formula, system, functional, remark, result
"loss of one H atom from adsorbed CH2C(CH)CH2 to the Ru(0001) surface, leaving CH2C(C)CH2* and H*", -, r²SCAN+rVV10//rev-vdW-DF2, the same calculation in rev-vdW-DF2 missed its lab check, activation energy from the adsorbed reactant 0.26 eV
reaction MoO2(acac)2* → MoO(acac)2* + O* on Mo(321), acac: acetylacetonate, rev-vdW-DF2, "this method missed its lab check; the barrier may be far too high, as the path may not begin at the reactant's lowest pose", "activation energy from the adsorbed reactant 1.50 eV; Ea,app (from the gas-phase reactant) -5.22 eV"